When a Zn atom (bonded to 4 O; to 5 O without the defect; 3.83 Å from the defect) at an O vacancy holding one H (charge +1; as H on metal; the missing O was bonded to 1 In and 4 Zn; nearest metals Zn at 1.8 Å, Zn at 2.2 Å, In at 2.2 Å, Zn at 2.6 Å and Zn at 2.7 Å) in a-In-Zn-O (cation ratio In:Zn = 1:5) is calculated with HSE06 on r2SCAN geometries (remark: such values missed their lab check; a learned potential made the glass), the C_Q (e²qQ/h) of ⁶⁷Zn is -19.2 MHz.